Computed values

tetragonal UZrRh₆ (space group No. 123) | r²SCAN | wavelength of the dip in R(λ): 540 nm | reflectance R(λ_dip): 46 %